Calculations on the reaction Cl* + H* → HCl(g) (recombinative desorption) at the two atoms of one dimer (Ge-Cl and Ge-H) on otherwise H-covered Si(001)-2×1, with its top two layers of Ge (A = 2.36 nm² per surface cell) with r2SCAN+rVV10 yield a R(Cl-H) in the transition-state geometry, new bond of 1.42 Å, a transition-state interatomic distance of the Ge–H bond broken in the reaction of 2.09 Å, a transition-state interatomic distance of the Ge–Cl bond broken in the reaction of 2.63 Å and a lower bound on the magnitude of the imaginary frequency at the transition state of 134 1/cm.

With r2SCAN+rVV10, we obtain for the reaction Cl* + H* → HCl(g) (recombinative desorption) at the two atoms of one dimer (Ge-Cl and Ge-H) on otherwise H-covered Ge(001)-(2×1) with an in-plane strain of −3.0% (A = 2.41 nm² per surface cell) a R(Cl-H) in the transition-state geometry, new bond of 1.41 Å, a transition-state interatomic distance of the Ge–H bond broken in the reaction of 2.10 Å, a transition-state interatomic distance of the Ge–Cl bond broken in the reaction of 2.65 Å and a lower bound on the magnitude of the imaginary frequency at the transition state of 126 1/cm.

Calculations on the reaction Cl* + H* → HCl(g) (recombinative desorption) at the two atoms of one dimer (Si-Cl and Si-H) on otherwise clean 2×1-reconstructed Si(001) with one Sb atom at the closest like top site that shares no bond with the site (A = 2.36 nm² per surface cell) with r2SCAN+rVV10 (remark: the saddle may be that of another motion) yield a R(Cl-H) in the transition-state geometry, new bond of 1.29 Å, a transition-state interatomic distance of the Si–H bond broken in the reaction of 3.69 Å, a transition-state interatomic distance of the Si–Cl bond broken in the reaction of 2.78 Å and a lower bound on the magnitude of the imaginary frequency at the transition state of 158 1/cm.

Calculations on the reaction Cl* + H* → HCl(g) (recombinative desorption) at the two atoms of one dimer (Ge-Cl and Sn-H) on otherwise H-covered Ge(001)-2×1 (2.56 nm² cell) with r2SCAN+rVV10 yield a R(Cl-H) in the transition-state geometry, new bond of 1.52 Å, a transition-state interatomic distance of the Sn–H bond broken in the reaction of 2.11 Å, a transition-state interatomic distance of the Ge–Cl bond broken in the reaction of 2.52 Å and a lower bound on the magnitude of the imaginary frequency at the transition state of 509 1/cm.

Calculations on the reaction Cl* + H* → HCl(g) (recombinative desorption) at an atom of a step's edge and a top atom bonded to it (Si-Cl and C-H) on otherwise H-covered 4H-SiC(000-1) with bilayer steps (2.62 nm² cell) with r2SCAN+rVV10 (remark: the saddle may be that of another motion) yield a R(Cl-H) in the transition-state geometry, new bond of 1.28 Å, a transition-state interatomic distance of the C–H bond broken in the reaction of 3.77 Å, a transition-state interatomic distance of the Si–Cl bond broken in the reaction of 3.08 Å and a lower bound on the magnitude of the imaginary frequency at the transition state of 177 1/cm.

Calculations on the reaction Cl* + H* → HCl(g) (recombinative desorption) at neighbouring atoms of two dimers in one row (Si-Cl and Si-H) on otherwise H-covered Si(001)-2×1, with one Ga atom as the first atom's partner in its dimer (no H on Ga, 2.36 nm² cell) with r2SCAN+rVV10 yield a R(Cl-H) in the transition-state geometry, new bond of 1.37 Å, a transition-state interatomic distance of the Si–H bond broken in the reaction of 2.16 Å, a transition-state interatomic distance of the Si–Cl bond broken in the reaction of 3.24 Å and a lower bound on the magnitude of the imaginary frequency at the transition state of 149 1/cm.

Calculations on the reaction SiH2Cl* → SiH* + HCl(g) (elimination from an adsorbed fragment; the group's Cl leaves with one of its own H atoms) at two bonded surface atoms (Si-SiH2Cl and Si-H) on otherwise H-covered Si(110) (1.25 nm² cell) with r2SCAN+rVV10 yield a R(Cl-H) in the transition-state geometry, new bond of 1.49 Å, a transition-state interatomic distance of the Si–Cl bond broken in the reaction of 2.91 Å, a transition-state interatomic distance of the Si–H bond broken in the reaction of 1.74 Å and a lower bound on the magnitude of the imaginary frequency at the transition state of 181 1/cm.

Calculations on the etch step HCl(g) → Cl (on 3 Re) + H (on 3 Re) (HCl breaking its H-Cl bond) on bare Re(0001) (1.05 nm² cell) with r2SCAN+rVV10 (remark: the saddle may be that of another motion) yield a chlorine-hydrogen distance in the transition-state geometry, for the bond that breaks of 1.31 Å and a ν_imag of the transition state (lower bound) of 289 1/cm.

With r2SCAN+rVV10, we obtain for the etch step HCl(g) → Cl (on 1 Ga) + H (on 1 As) (HCl splitting its H-Cl bond, starting over Ga and As) on bare GaAs(110) (1.35 nm² cell) a chlorine–hydrogen separation in the transition state for the bond that breaks of 1.65 Å and a transition-state imaginary frequency ν‡ (lower limit) of 746 1/cm.

With r2SCAN+rVV10, we obtain for the reaction Cl* + H* → HCl(g) (recombinative desorption) at neighbouring atoms of two dimers in one row (Si-Cl and Si-H) on Si0.75Ge0.25(001)-(2×1) with H background coverage around the reaction site (A = 2.41 nm² per surface cell) (remark: one random arrangement of the alloy; the saddle may be that of another motion) a R(Cl-H) in the transition-state geometry, new bond of 1.29 Å, a transition-state interatomic distance of the Si–H bond broken in the reaction of 4.96 Å, a transition-state interatomic distance of the Si–Cl bond broken in the reaction of 2.74 Å and a lower bound on the magnitude of the imaginary frequency at the transition state of 124 1/cm.